DFT results

| Compound | Space group | System | Theory | Remark | Result |
|---|---|---|---|---|---|
| monoclinic zirconium dioxide | P2_1/c | La_Zr-Cl_O pair, in its lowest form at each charge | HSE06 hybrid DFT | the supercell may bias an open shell's anisotropy; unreliable, as a carrier is only weakly bound; not checked against measurements | sensitivity of the defect formation energy to biaxial tensile strain in the (001) plane, charge state -1, electron chemical potential at the VBM -500 meV/%; strain sensitivity of the charged-state formation energy at the VBM, q = -1, uniaxial tensile stress along [100], signed per unit tensile strain -116 meV/% |
| monoclinic HfO2 | P21/c | N on O's site next to Sr on Hf's site, in its lowest form at each charge | DD-r²SCAN | the supercell may bias an open shell's anisotropy; not checked against measurements | sensitivity of the defect formation energy to biaxial tensile strain in the (001) plane, charge state +2, electron chemical potential at the VBM -204 meV/%; strain sensitivity of the charged-state formation energy at the VBM, q = +2, uniaxial tensile stress along [100], signed per unit tensile strain -26 meV/% |
| alpha-aluminum oxide | - | C_O-C_O pair, in its lowest form at each charge | HSE06 hybrid DFT | the supercell may bias an open shell's anisotropy; not checked against measurements | biaxial strain coefficient of the formation energy, (001) plane, tensile strain positive, charge state q = 0 -299 meV/%; strain derivative of the defect formation energy for uniaxial stress along [100] (tensile strain positive), charge state 0, minimum over defect orientations -136 meV/%; highest slope of formation energy vs. tensile strain among defect orientations, uniaxial stress along [100], charge 0 -65 meV/% |
| fluorite calcium fluoride | - | La_Ca-La_Ca pair, in its lowest form at each charge | r2SCAN meta-GGA | the supercell may bias an open shell's anisotropy; not checked against measurements | (dE_f/dε_∥)_min over orientations, (001) biaxial strain, tension positive, q = +1, EF = E_VBM -193 meV/%; maximum dE_f/dε over defect orientations for biaxial tensile strain in the (001) plane, q = +1, EF at the VBM -148 meV/%; minimum ∂E_form/∂ε over orientations, uniaxial tension along [110] with lateral relaxation, charge state +1, Fermi level at Ev -53 meV/%; formation energy change per unit tensile strain under [110] uniaxial stress, highest value over orientations, q = +1, EF at the valence band maximum -25 meV/% |
| rhombohedral LaAlO3 | R-3c | Zn on Al's site, in its lowest form at each charge | HSEsol | rough, as the host's stress is far from linear; the supercell may bias an open shell's anisotropy; not checked against measurements | sensitivity of the defect formation energy to biaxial tensile strain in the (001) plane, charge state +1, electron chemical potential at the VBM -190 meV/%; minimum ∂E_form/∂ε over orientations, uniaxial tension along [100] with lateral relaxation, charge state +1, Fermi level at Ev -66 meV/%; formation energy change per unit tensile strain under [100] uniaxial stress, highest value over orientations, q = +1, EF at the valence band maximum 5 meV/% |
| β-gallium(III) oxide | - | Zn_Ga-Fe_Ga pair, in its lowest form at each charge | DD-r²SCAN | the supercell may bias an open shell's anisotropy; not checked against measurements | biaxial strain coefficient of the formation energy, (001) plane, tensile strain positive, charge state q = 0 -19 meV/%; strain derivative of the defect formation energy under uniaxial tension along [100], charge state 0 -9 meV/% |
| rutile tin dioxide | - | Ga_Sn-F_O pair, in its lowest form at each charge | HSEsol | the supercell may bias an open shell's anisotropy; not checked against measurements | sensitivity of the defect formation energy to biaxial tensile strain in the (001) plane, charge state +1, electron chemical potential at the VBM 44 meV/%; strain sensitivity of the charged-state formation energy at the VBM, q = +1, uniaxial tensile stress along [100], signed per unit tensile strain 9 meV/% |
| α-quartz SiO2 | P3221 | N on O's site next to Zr on Si's site, in its lowest form at each charge | HSE06 hybrid DFT | the pair may not be bound; the supercell may bias an open shell's anisotropy; not checked against measurements | biaxial strain coefficient of the formation energy, (001) plane, tensile strain positive, charge state q = 0 -99 meV/%; strain derivative of the defect formation energy for uniaxial stress along [100] (tensile strain positive), charge state 0, minimum over defect orientations -82 meV/%; highest slope of formation energy vs. tensile strain among defect orientations, uniaxial stress along [100], charge 0 16 meV/% |
| orthorhombic disilicon dinitride oxide (Si2N2O) | Cmc2_1 | Sc_Si center, in its lowest form at each charge | HSE06 hybrid DFT | the supercell may bias an open shell's anisotropy; not checked against measurements | sensitivity of the defect formation energy to biaxial tensile strain in the (001) plane, charge state +1, electron chemical potential at the VBM -156 meV/%; strain sensitivity of the charged-state formation energy at the VBM, q = +1, uniaxial tensile stress along [100], signed per unit tensile strain -107 meV/% |
| bixbyite yttria | - | Fe_Y center, in its lowest form at each charge | DD-r²SCAN | the supercell may bias an open shell's anisotropy; not checked against measurements | (dE_f/dε_∥)_min over orientations, (001) biaxial strain, tension positive, q = +1, EF = E_VBM 110 meV/%; maximum dE_f/dε over defect orientations for biaxial tensile strain in the (001) plane, q = +1, EF at the VBM 168 meV/%; minimum ∂E_form/∂ε over orientations, uniaxial tension along [110] with lateral relaxation, charge state +1, Fermi level at Ev 23 meV/%; formation energy change per unit tensile strain under [110] uniaxial stress, highest value over orientations, q = +1, EF at the valence band maximum 113 meV/% |
| HfZrO4 | Pc | La on Hf's site next to W on Hf's site, an ordered alloy, in its lowest form at each charge | HSE06 hybrid DFT | the supercell may bias an open shell's anisotropy; not checked against measurements | biaxial strain coefficient of the formation energy, (001) plane, tensile strain positive, charge state q = 0 -168 meV/%; strain derivative of the defect formation energy under uniaxial tension along [100], charge state 0 -46 meV/% |
| magnesium oxide (MgO) | - | Sc_Mg-F_O pair, in its lowest form at each charge | DD-r²SCAN | the supercell may bias an open shell's anisotropy; not checked against measurements | (dE_f/dε_∥)_min over orientations, (001) biaxial strain, tension positive, q = +1, EF = E_VBM -145 meV/%; maximum dE_f/dε over defect orientations for biaxial tensile strain in the (001) plane, q = +1, EF at the VBM -99 meV/%; minimum ∂E_form/∂ε over orientations, uniaxial tension along [110] with lateral relaxation, charge state +1, Fermi level at Ev -68 meV/%; formation energy change per unit tensile strain under [110] uniaxial stress, highest value over orientations, q = +1, EF at the valence band maximum -47 meV/% |